First-principles data

DFT-r2SCAN gives monoclinic GaCuSiO4 (space group Cc) ((001) biaxial strain, ε = -1%) a lattice constant a of 5.959 Å, a lattice constant b of 10.30 Å, a lattice constant c of 5.695 Å, a density of 4.813 g/cm³, a mean distance to the nearest neighbour of 1.694 Å and a shortest distance from Si to its first shell of neighbours of 1.592 Å.
DFT-PBE predicts that cubic Ga6Co7Er4 (space group Im-3m) has a lattice constant a of 8.142 Å.
DFT-PBEsol gives A7 elemental antimony ((0001) biaxial strain, ε = -1%) a lattice constant a of 4.284 Å, a lattice constant c of 11.17 Å, a density of 6.834 g/cm³, a mean distance to the nearest neighbour of 2.920 Å, a shortest distance from Sb to its first shell of neighbours of 2.920 Å and a longest distance from Sb to its first shell of neighbours of 3.291 Å. When unstrained Sb (A7, R-3m) is measured, a = 4.308 Å (298 K, hexagonal axes). When unstrained Sb (trigonal, R-3m) is measured, the density is 6.62 g/cm³ (293 K).
PBE+D3(BJ) predicts that trigonal MoTaSSe3 (space group P3m1) has a lattice constant a of 3.321 Å, a lattice constant c of 12.47 Å, a density of 7.607 g/cm³, a mean distance to the nearest neighbour of 2.517 Å, a shortest distance from Ta to its first shell of neighbours of 2.458 Å and a longest distance from Ta to its first shell of neighbours of 2.588 Å.
DFT-PBE gives tetragonal Ni2CoRuSi8 (space group P4mm) a lattice constant a of 3.835 Å, a lattice constant c of 11.12 Å, a density of 5.096 g/cm³ and a mean distance to the nearest neighbour of 2.339 Å.
PBE+D3(BJ) gives trigonal SnVS4 (space group P-3m1) a lattice constant a of 3.476 Å, a lattice constant c of 11.24 Å, a density of 4.204 g/cm³, a mean distance to the nearest neighbour of 2.471 Å, a shortest distance from V to its first shell of neighbours of 2.412 Å and a longest distance from V to its first shell of neighbours of 2.412 Å.
DFT-PBE predicts that orthorhombic ordered W0.5Mo1.5N (space group Imm2) ((100) biaxial strain, ε = +0.8%) has a lattice constant a of 4.196 Å, a lattice constant b of 4.274 Å, a lattice constant c of 8.301 Å, a density of 11.14 g/cm³, a mean distance to the nearest neighbour of 2.126 Å and a shortest distance from N to its first shell of neighbours of 2.116 Å.
DFT-PBEsol predicts that trigonal SnVSr2S6 (space group P-3m1) (at p = 1.5 GPa) has a lattice constant a of 6.507 Å, a lattice constant c of 5.795 Å, a density of 4.199 g/cm³, a mean distance to the nearest neighbour of 2.582 Å, a shortest distance from Sr to its first shell of neighbours of 3.255 Å and a longest distance from Sr to its first shell of neighbours of 3.326 Å.
DFT-PBE gives tetragonal InBSb2 (space group P-4m2) ((001) biaxial strain, ε = +2%) a lattice constant a of 4.192 Å, a lattice constant c of 6.164 Å, a density of 5.658 g/cm³, a mean distance to the nearest neighbour of 2.520 Å, a shortest distance from Sb to its first shell of neighbours of 2.426 Å and a longest distance from Sb to its first shell of neighbours of 2.426 Å.
DFT-PBE predicts that PbSiO3 (space group Pm-3m) (+0.8% biaxial strain in the (111) plane) has a lattice constant a of 3.764 Å, a density of 8.820 g/cm³, a mean distance to the nearest neighbour of 2.036 Å, a shortest distance from Pb to its first shell of neighbours of 2.653 Å, a longest distance from Pb to its first shell of neighbours of 2.671 Å and a strain normal to the (111) plane of -0.231 %. In experiments on unstrained PbSiO3 (phase not stated), the density is 6.49 g/cm³ (298 K).
DFT-PBE predicts that ErFe3BC2 (space group P63/mmc) has a lattice constant a of 3.317 Å and a lattice constant c of 16.10 Å.
DFT-PBEsol gives B2 AgMg (at p = 8 GPa) a lattice constant a of 3.185 Å, a density of 6.792 g/cm³, a mean distance to the nearest neighbour of 2.758 Å, a shortest distance from Mg to its first shell of neighbours of 2.758 Å, a longest distance from Mg to its first shell of neighbours of 2.758 Å and a change in volume of -8.449 %. Measurements on AgMg (beta', Pm-3m) at ambient pressure find a density of 6.07 g/cm³ (single crystal, 200 K). Measurements on AgMg (CsCl type, Pm-3m) at ambient pressure find a = 3.31 Å (298 K).
DFT-PBEsol gives orthorhombic CoFe3 (space group Cmmm) a lattice constant a of 2.785 Å, a lattice constant b of 3.963 Å, a lattice constant c of 7.931 Å, a density of 8.594 g/cm³, a mean distance to the nearest neighbour of 2.415 Å and a shortest distance from Fe to its first shell of neighbours of 2.413 Å.
DFT-PBEsol gives tetragonal Ni2FeMn (space group P4/mmm) ((001) biaxial strain, ε = -2%) a lattice constant a of 3.432 Å, a lattice constant c of 3.604 Å, a density of 8.928 g/cm³, a mean distance to the nearest neighbour of 2.427 Å, a shortest distance from Mn to its first shell of neighbours of 2.427 Å and a longest distance from Mn to its first shell of neighbours of 2.488 Å.
DFT-PBE predicts that NaFeO2 (space group C2/m) has a lattice constant a of 5.374 Å, a lattice constant b of 3.025 Å, a lattice constant c of 5.666 Å, a density of 4.217 g/cm³, a mean distance to the nearest neighbour of 2.136 Å and a β of the conventional cell of 108.6 °. Experiment gives NaFeO2 (phase not stated) a density of 4.05 g/cm³.
DFT-PBE gives tetragonal FeOs2Tm2Si10 (space group P4/mbm) a lattice constant a of 8.339 Å and a lattice constant c of 6.712 Å.
PBE+D3(BJ) gives trigonal Pt2VSe4Te2 (space group P-3m1) (at p = 6 GPa) a lattice constant a of 3.752 Å, a lattice constant c of 14.80 Å, a density of 9.317 g/cm³, a mean distance to the nearest neighbour of 2.550 Å, a shortest distance from Se to its first shell of neighbours of 2.537 Å and a longest distance from Se to its first shell of neighbours of 2.538 Å.
PBE+U gives La5Os3FeO16 (space group P-1) a lattice constant a of 5.697 Å, a lattice constant b of 5.697 Å and a lattice constant c of 10.21 Å.
DFT-PBE predicts that tetragonal NbTaNa2O6 (space group P4/m) ((001) biaxial strain, ε = +3%) has a lattice constant a of 5.709 Å, a lattice constant c of 3.955 Å, a density of 5.357 g/cm³, a mean distance to the nearest neighbour of 2.143 Å, a shortest distance from Na to its first shell of neighbours of 2.714 Å and a longest distance from Na to its first shell of neighbours of 2.942 Å.
DFT (LDA) gives orthorhombic ordered Ga0.75Al0.25Sb (space group Amm2) (uniaxial strain ∥ [010]: -1%) a lattice constant a of 4.304 Å, a lattice constant b of 8.511 Å, a lattice constant c of 12.19 Å, a density of 5.380 g/cm³, a mean distance to the nearest neighbour of 2.620 Å and a shortest distance from Ga to its first shell of neighbours of 2.614 Å.
DFT-PBE gives Cd2MgZnTe4 (space group C2) a lattice constant a of 9.167 Å, a lattice constant b of 12.95 Å, a lattice constant c of 6.482 Å, a density of 5.037 g/cm³ and a mean distance to the nearest neighbour of 2.748 Å.
DFT-PBE predicts that rhombohedral Ga2Zn3O6 (space group R3m) ((0001) biaxial strain, ε = -1%) has a lattice constant a of 3.207 Å, a lattice constant c of 42.43 Å, a density of 5.689 g/cm³, a mean distance to the nearest neighbour of 1.971 Å, a shortest distance from Ga to its first shell of neighbours of 1.851 Å and a longest distance from Ga to its first shell of neighbours of 2.092 Å.
DFT (LDA) gives rhombohedral Al2InGa2N5 (space group R3m) a lattice constant a of 2.974 Å, a lattice constant c of 36.69 Å, a density of 6.702 g/cm³, a mean distance to the nearest neighbour of 2.081 Å, a shortest distance from In to its first shell of neighbours of 2.242 Å and a longest distance from In to its first shell of neighbours of 2.250 Å.
DFT-PBEsol gives rhombohedral ordered In1.5Al0.5O3 (space group R3) ((0001) biaxial strain, ε = +1.6%) a lattice constant a of 5.422 Å, a lattice constant c of 13.87 Å, a density of 6.596 g/cm³, a mean distance to the nearest neighbour of 2.012 Å, a shortest distance from In to its first shell of neighbours of 2.125 Å and a longest distance from In to its first shell of neighbours of 2.288 Å.